First-principles data

gaseous GeEtCl2, name: dichloro(ethyl)germanium by binary-encounter-Bethe (BEB) theory on G0W0 levels//ωB97X-D3(BJ) (remark: not checked against measurements) => total electron impact ionisation cross-section at 70 eV 16.4 Å², total electron impact ionisation cross-section at 100 eV 15.6 Å², total electron impact ionisation cross-section at 200 eV 11.9 Å², total electron impact ionisation cross-section at 500 eV 6.76 Å², total electron impact ionisation cross-section at 1000 eV 4.04 Å²
gaseous MnI(CO)3, name: tricarbonyliodomanganese by binary-encounter-Bethe (BEB) theory on G0W0 levels//ωB97X-D3(BJ) (remark: not checked against measurements; a ground state's spin is unsure) => total electron impact ionisation cross-section at 70 eV 16.8 Å², total electron impact ionisation cross-section at 100 eV 17.0 Å², total electron impact ionisation cross-section at 200 eV 14.4 Å², total electron impact ionisation cross-section at 500 eV 8.93 Å², total electron impact ionisation cross-section at 1000 eV 5.55 Å²